DFT results

RPBE run on 1T-platinum disulfide (remark: it relaxed far from the starting structure; the highest polar mode's) finished: TO phonon at Γ = 313 cm⁻¹
SCAN run on GaAs (gallium arsenide) finished: TO phonon at Γ = 267 cm⁻¹ [experiment: zone-centre TO phonon 273 cm⁻¹ (zinc blende, infrared lattice spectra)]
MS2 run on LiF (space group Fm-3m) finished: TO phonon at Γ = 304 cm⁻¹ [experiment: zone-centre TO phonon 308 cm⁻¹ (rock-salt)]
HSE06+D3 run on tetragonal bismuth oxybromide (space group P4/nmm, #129) (remark: the highest polar mode's) finished: TO phonon at Γ = 485 cm⁻¹
rVV10 run on rock-salt strontium sulfide finished: TO phonon at Γ = 183 cm⁻¹ [experiment: zone-centre TO phonon 194 cm⁻¹ (NaCl type)]
PBE0 run on rock-salt tin telluride (remark: negative for an imaginary frequency, so the structure is unstable in this method) finished: TO phonon at Γ = -65.0 cm⁻¹ [experiment: zone-centre TO phonon 3.2 meV (rock salt, 4 K)]
r2SCAN0 run on 2H-tungsten diselenide (remark: the highest polar mode's) finished: TO phonon at Γ = 324 cm⁻¹
r2SCAN run on cryolite-type potassium hexafluoroyttrate (space group P21/c, #14) (remark: the highest polar mode's) finished: TO phonon at Γ = 415 cm⁻¹
revPBE run on ceria (CeO2) (space group Fm-3m, #225) finished: TO phonon at Γ = 240 cm⁻¹ [experiment: zone-centre TO phonon 275 cm⁻¹ (F1u mode)]
PBE run on 1T-ZrSe2 (space group P-3m1) (remark: the highest polar mode's) finished: TO phonon at Γ = 241 cm⁻¹
PBE+D3 run on fluorite zirconia finished: TO phonon at Γ = 237 cm⁻¹ [experiment: zone-centre TO phonon 354 cm⁻¹ (fluorite)]
rev-vdW-DF2 run on rock-salt LiBr (space group Fm-3m) finished: TO phonon at Γ = 168 cm⁻¹ [experiment: zone-centre TO phonon 170.9 cm⁻¹ (300 K)]
revPBE run on xenotime-type scandium phosphate (remark: the highest polar mode's) finished: TO phonon at Γ = 1010 cm⁻¹
r2SCAN run on chalcopyrite copper gallium sulfide (remark: the highest polar mode's) finished: TO phonon at Γ = 362 cm⁻¹
r2SCAN run on galena (lead sulfide) (space group Fm-3m, #225) finished: TO phonon at Γ = 41.4 cm⁻¹ [experiment: zone-centre TO phonon 66.9 cm⁻¹]
PBE+U run on orthorhombic yttrium orthoferrite (space group Pnma, #62) (remark: the highest polar mode's) finished: TO phonon at Γ = 521 cm⁻¹
r2SCAN+U run on perovskite YTiO3 (space group Pnma) (remark: the highest polar mode's) finished: TO phonon at Γ = 553 cm⁻¹
PBE run on orthorhombic aluminum tungstate (remark: the highest polar mode's) finished: TO phonon at Γ = 1017 cm⁻¹
PBE+D3 run on t-sodium thiophosphate (remark: the highest polar mode's) finished: TO phonon at Γ = 549 cm⁻¹
PBE+U run on CaWO4 (calcium tungstate) (space group I41/a, #88) (remark: the highest polar mode's) finished: TO phonon at Γ = 763 cm⁻¹
r2SCANh run on zinc-blende HgSe (space group F-43m) finished: TO phonon at Γ = 117 cm⁻¹ [experiment: zone-centre TO phonon 130 cm⁻¹ (zinc blende, 298 K, resonance Raman scattering)]
LDA run on trigonal lithium hexafluorozirconate (remark: the highest polar mode's) finished: TO phonon at Γ = 507 cm⁻¹
r2SCAN+D4 run on spinel silver molybdate (remark: the highest polar mode's) finished: TO phonon at Γ = 788 cm⁻¹
B3LYP run on CuFeS2 (space group I-42d) (remark: the highest polar mode's) finished: TO phonon at Γ = 339 cm⁻¹